Computed values

| Formula | Symmetry | System | Functional | Remark | Result |
|---|---|---|---|---|---|
| isolated neutral P–Sb diatomic system | - | lowest-energy spin-unrestricted solution found | scalar-relativistic r²SCAN | - | net number of unpaired spins (0.25 Å apart) 0.00; net number of unpaired spins (0.3 Å apart) 0.00; net number of unpaired spins (0.35 Å apart) 0.00; net number of unpaired spins (0.45 Å apart) 2; net number of unpaired spins (0.5 Å apart) 2; net number of unpaired spins (0.6 Å apart) 0.00 |
| bare β-Ga2O3(010) | - | surface Ga atom (bonded to 4 O; 0.7 Å below the adsorbate-free surface's top heavy atom) beside reacted EtSH (split into C2H5S (on Ga) and H (on O)), coverage 0.73 per nm² | PBEsol ΔSCF on r²SCAN+rVV10 geometries | its lab check passed, but had no case like this; the surface is metastable, as it has a lower form; its calibration, in a metal, may not carry over; other products may be lower | core-level Ga 2p3/2 binding energy (from the vacuum level of the adsorbate-free surface, calibrated to one measured line) 1123.83 eV |
| amorphous Ta$_{2}$O$_{5}$ film surface with an areal OH density of 4.7/nm² | - | tricarbonyl(trimethylenemethane)ruthenium adsorbed on a full inhibitor layer of trimethoxy(propyl)silane (bound by Si(nPr)(OMe)3 + H* → SiC5H13O2* + CH4O; 1.6 per nm²), less one molecule per cell,, A = 1.27 nm² per cell | r²SCAN+rVV10 | one patch of a glass that a learned potential made; the slab has a lower form | shortest distance from the molecule's C to the surface's H 2.29 Å; height of the precursor's Ru above the undisturbed layer's top heavy atom 2.0 Å; net Bader charge of the adsorbed molecule 0.03 e |
| amorphous InGaZnO_x (In/Ga/Zn molar ratio 1/1/2) | - | O atom (bonded to 1 In, 1 Ga and 2 Zn; 3.02 Å from the defect) at an O vacancy holding one H (charge -1; as H on metal; the missing O was bonded to 1 In, 1 Ga and 2 Zn; nearest metals Zn at 1.9 Å, Zn at 1.9 Å, In at 2.5 Å, Ga at 2.9 Å and In at 3.4 Å) | r²SCAN | not checked against measurements; a learned potential made the glass; it may ionize in a larger cell; metals trap two of the electrons, and in HSE06 such forms are almost never as stable as charge +1; includes a lasting rearrangement of the glass; without the cell's charged background, about 0.2 eV higher per unit of positive charge; with the core hole its sign may differ | initial-state O 1s binding-energy shift (relative to its element's mean in the defect-free film) 0.24 eV; initial-state O 1s binding-energy shift (relative to the same atom without the defect) 0.14 eV |
| La-doped wurtzite Al$_{0.83}$Sc$_{0.17}$N with La on 4.17% of cation sites | - | zero external stress, single Al$_{38}$Sc$_{8}$La$_{2}$N$_{48}$ SQS cell, lowest-lying free (unconstrained) switching path found, 48-f.u. cell | r²SCAN+rVV10 | - | volume per cation site (at the transition state) 23.02 Å³; c/a ratio (at the transition state) 1.590; calculated band gap (at the transition state) 3.34 eV |
| amorphous InGaZnO_x (In/Ga/Zn molar ratio 3/1/2) | - | O atom (of a hydroxyl; neighbours In at 2.32 Å (which has 6 O), In at 2.34 Å (6 O), In at 2.36 Å (6 O); H at 0.972 Å; 0.97 Å from the defect) at interstitial H (charge +1; as a hydroxyl; nearest metals In at 2.6 Å, In at 2.6 Å, In at 2.7 Å, In at 3.1 Å and In at 3.3 Å) | r²SCAN ΔSCF | a learned potential made the glass; without the cell's charged background, about 0.2 eV higher per unit of positive charge | core-level O 1s binding-energy shift (relative to its element's mean in the defect-free film) 1.85 eV |
| dissociation of CHClBr⁻ into CHBr⁻ and Cl in the gas phase | - | - | ωB97M-V//ωB97X-D3(BJ) | not checked against measurements | dissociation energy at 0 K 3.76 eV |
| TaN | P-6m2 | WC-type structure | r²SCAN | - | lattice constant a 2.936 Å; lattice constant c 2.885 Å |
| OH-terminated SiO$_{2}$(101) (α-cristobalite, single silanols, 4.9 OH nm⁻²) | - | etch step (*CH2)(*O)2SiF + H2O(g) → (*CH2)(*O)SiF(OH) + *OH (H2O breaking the Si-O back bond; CH2 in place of one of the site's O neighbours), simulation cell of 1.63 nm² | r²SCAN+rVV10 | - | length of the new Si-O bond in the product 1.64 Å; length of the new O-H bond in the product 0.98 Å |
| amorphous In-Zn oxide (In:Zn = 5:1) | - | In atom (bonded to 6 O at 2.09 to 2.37 Å), defect-free, quenched sample 2 | LAK on r²SCAN geometries | such values missed their lab check, which had only other elements; a learned potential made the glass | quadrupole coupling C_Q of ¹¹⁵In -225 MHz |
| the reaction ZnF* → Zn* + F* on Mo(110) | - | - | harmonic transition-state theory on r²SCAN+rVV10//rev-vdW-DF2 | the same calculation in rev-vdW-DF2 missed its lab check on barriers; the saddle is mainly another motion than the bond's breaking | log10 of the forward rate constant in s⁻¹ (200 °C) 11.9; log10 of the forward rate constant in s⁻¹ (300 °C) 12.0; log10 of the forward rate constant in s⁻¹ (400 °C) 12.1; log10 of the backward rate constant in s⁻¹ (300 °C, per site at unit coverages) 9.0 |
| surface reaction BN_ad → B_ad + N_ad on the Al termination of γ-TiAl(110) | - | - | RPBE//rev-vdW-DF2 | not checked against measurements | reaction energy (each species adsorbed separately) -0.03 eV |
| adsorbed Au4 cluster on the basal plane of monolayer 1T-HfS$_{2}$ | - | lowest total energy among the structures sampled, no cluster-surface reaction | r²SCAN+rVV10 | this method missed its lab check | energy per atom relative to the bulk metal 1.49 eV; binding energy per atom against free atoms (positive if bound) 2.33 eV; energy to split into adsorbed clusters of 2 and 2 atoms 1.39 eV |
| dissociation of adsorbed PO into adsorbed O and P on Si-terminated CoSi$_{2}$(111) | - | - | harmonic transition-state theory on r²SCAN+rVV10//rev-vdW-DF2 | the same calculation in rev-vdW-DF2 missed its lab check on barriers | log10 of the forward rate constant in s⁻¹ (200 °C) 3.3; log10 of the forward rate constant in s⁻¹ (300 °C) 5.0; log10 of the forward rate constant in s⁻¹ (400 °C) 6.2; log10 of the backward rate constant in s⁻¹ (300 °C, per site at unit coverages) 9.5 |
| amorphous ternary oxide containing gallium and zinc in a mole ratio of 5 to 1 | - | Ga atom (neighbours O at 1.82, 1.84, 1.85 and 1.88 Å; nearest metal Ga at 3.05 Å; 4.55 Å from the defect) at an O vacancy (charge +1; the missing O was bonded to 2 Ga and 1 Zn; nearest metals Ga at 1.5 Å, Zn at 2.3 Å, Ga at 2.4 Å, Ga at 3.0 Å and Zn at 3.5 Å) | HSE06 on r²SCAN geometries | not checked against measurements; a learned potential made the glass; this method's Ga and In couplings were 30 to 70% too small in two measured radicals; the isotropic part lacks core polarization; this form is never the stable one in HSE06 | isotropic ⁶⁹Ga hyperfine coupling 56.2 MHz; principal ⁶⁹Ga hyperfine value (smallest in size) 52.9 MHz; principal ⁶⁹Ga hyperfine value (middle in size) 53.5 MHz; principal ⁶⁹Ga hyperfine value (largest in size) 62.1 MHz |
| beta-Si$_{3}$N$_{4}$ | P6$_{3}$/m | osmium-for-silicon substitution, energetically preferred configuration in each charge state | r²SCAN | the supercell may bias an open shell's anisotropy; not checked against measurements | slope of the formation energy with tensile biaxial strain in the (001) plane (charge +1, Fermi level at the valence band top) -134 meV/%; slope of the formation energy with tensile strain under uniaxial stress along [100] (charge +1, Fermi level at the valence band top, minimum over orientations) -84 meV/%; slope of the formation energy with tensile strain under uniaxial stress along [100] (charge +1, Fermi level at the valence band top, maximum over orientations) 18 meV/% |